Simulation summary

Calculations on the gas-phase dissociative electron attachment e⁻ + HfCl3(NEtMe) → HfCl2(NEtMe) + Cl⁻ with ωB97M-V//ωB97X-D3(BJ) (remark: not checked against measurements) yield a thermodynamic energy threshold E_thr at 0 K of 1.77 eV. With RPBE//rev-vdW-DF2, we obtain for the elementary step cyclo[C(CCH2)CCCHCH]_ads → CH2CC(C)CHCHC_ads at the Ni/Si-terminated NiSi(111) surface (remark: not checked against measurements) a surface reaction energy ΔE, each adsorbate in its own cell of 1.26 eV. Calculations on the aqueous cleavage of the Si-Cl bond of SiH2(SiH3)-Cl (a cluster model of silicon after a halogen's etch) by water (helped by HF) (3 further explicit waters, etchant at 1 mol/L, associative path) with PBE0-D3(BJ)/SMD//B3LYP-D4 (remark: this method missed its lab check; rough, as its top isn't a saddle) yield a ΔG‡ at 25 °C (maximum rise in G from the reactants or any prior minimum) of 37.1 kJ mol⁻¹ and a common logarithm of the transition-state theory (TST) rate per bond per second in 1 molar etchant at 25 °C of 6.3. With harmonic transition-state theory on RPBE//rev-vdW-DF2, we obtain for the reaction Rh(EtCp)(cod)* → Rh(cod)* + (EtCp)* on Rh(211) (cod: 1,5-cyclooctadiene) (remark: the barrier may be far too high, as the path may not begin at the reactant's lowest pose) a 300 °C reverse rate constant per site at unit coverages, log10(k/s⁻¹) of -11.5 and a log10 of the reaction probability per gas-surface collision at 300 °C of -10.8. With r2SCAN meta-GGA, we obtain for an O atom (bonded to 1 Ga and 3 Zn; 3.09 Å from the defect) at interstitial H (charge +1; as a hydroxyl; nearest metals Zn at 2.5 Å, Zn at 2.5 Å, Zn at 2.7 Å, Zn at 2.9 Å and Zn at 3.2 Å) in non-crystalline Ga-Zn oxide of metal composition Ga:Zn = 1:2 (remark: not checked against measurements; a learned potential made the glass; includes a lasting rearrangement of the glass; without the cell's charged background, about 0.2 eV higher per unit of positive charge; with the core hole its sign may differ) an initial-state O 1s core-level shift (CLS) from the mean O binding energy in the defect-free film of -0.29 eV and an O 1s binding energy shift without final-state effects, relative to the same atom in the absence of the defect of -0.01 eV. With DFT-LDA, we obtain for BaTiO3 crystallized in a perovskite lattice (fully optimized at 0 GPa, space group R3m, pseudocubic axes chosen so that a ≤ b ≤ c) (remark: not checked against measurements; the cell is polar, so this may be a frozen ferroelectric's response) a P_ionic from formal oxidation states of 17.7 μC cm⁻². Calculations on the crystal surface cut parallel to the (3 3 -2) plane of WSi2 (C11b structure, unreconstructed, vicinal to (110), second lowest-energy edge termination in PBEsol at midway chemical potentials, whose least coordinated atom is Si with 5 neighbours, stoichiometric) with RPBE on rescaled PBEsol geometries (remark: not checked against measurements) yield a γ_surf of 2.21 J m-2. With rev-vdW-DF2, we obtain for cleavage of SiH3SiHSiH3* into SiH3SiH* and SiH3* on IrSi(011) terminated by Si (axis convention b < a < c) a length of the breaking Si-Si bond at the TS of 3.27 angstrom, a modulus of the imaginary harmonic frequency of the transition structure on a rigid slab of 104 cm-1, a Bader charge on the adsorbate in the transition state (net) of 0.58 e and a zero-point vibrational energy correction to the forward reaction barrier of -0.03 eV. Calculations on the reaction MoF6 → MoF5* + F* at a full inhibitor layer of acetylacetone (enol) (bound by Hacac → C5H7O2* + ½ H2; 3.4 per nm²), less one molecule per cell, on clean TiN (100) facet (1.78 nm² surface unit cell) with rev-vdW-DF2//r2SCAN+rVV10 (remark: not checked against measurements; other bonds change too) yield a reaction energy before product desorption, relative to the separated reactants of -3.46 eV. With LAK ΔSCF on r2SCAN geometries, we obtain for a Ga atom (neighbours O at 1.90, 1.94, 1.98 and 1.98 Å; H at 1.61 Å; nearest metal In at 2.97 Å; 1.61 Å from the defect) at an O vacancy holding one H (charge -1; as H on metal; the missing O was bonded to 2 In, 1 Ga and 1 Zn; nearest metals In at 2.1 Å, Ga at 2.1 Å, Zn at 2.2 Å, In at 2.3 Å and Zn at 3.3 Å) in amorphous-phase InGaZnO4 (remark: not checked against measurements; a learned potential made the glass; it may ionize in a larger cell; metals trap two of the electrons, and in HSE06 such forms are almost never as stable as charge +1; without the cell's charged background, about 0.2 eV higher per unit of positive charge) a Ga 2p XPS binding energy shift vs. the mean over Ga atoms in the defect-free film of 0.26 eV. Calculations on initially bare Pd(110), after adsorbing 1.2 Cl per nm² (0.86 nm² cell) with r2SCAN+rVV10 (remark: its electronic state is in doubt; r2SCAN+rVV10's magnetism here may be an artefact) yield a broken backbonds per supercell of 0.0. Calculations on the removal of one surface atom as SiH2(g) on H-saturated Si(111) (one H bonded to each top Si atom) after 1.7 HCl per nm² have been adsorbed (surface unit cell of 1.15 nm²) with rev-vdW-DF2//r2SCAN+rVV10 (remark: not checked against measurements; a rebuilt layer, which a real surface needn't reach; an upper bound) yield an E_rem, lowest value among the sites found, any ligands sourced from the surface of 4.04 eV. Calculations on Ga2Li3 (R-3m) with r2SCAN meta-GGA yield an a (hexagonal axes) of 4.325 angstrom and a c (hexagonal axes) of 13.789 angstrom. With r2SCAN+rVV10, we obtain for the etch step (*N)Si(OH)3 + HF(g) → *NH + SiF(OH)3(g) (HF breaking the last Si-N back bond; once the site has reacted with 2 H2O) on β-Si3N4(0001) passivated by 6.0 NH2 and 6.0 NH per nm² (surface unit cell of 1.50 nm²) a length of the newly formed N-H bond in the product of 1.01 angstrom. With DD-RSH-CAM, we obtain for zinc at the carbon position in 3C-SiC (remark: a further charge may be stable) a highest stable defect charge state of 4 e. With optB88-vdW//r2SCAN+rVV10, we obtain for triethylaluminium adsorbed on a full inhibitor layer of (dimethylamino)trimethylsilane (bound by SiMe3(NMe2) → SiC5H14N* + ½ H2; 2.0 per nm²), less one molecule per cell, on bare W(110) (1.48 nm² cell) (remark: not checked against measurements) an adsorption energy for molecular (undissociated) adsorption, negative if favorable of -2.29 eV.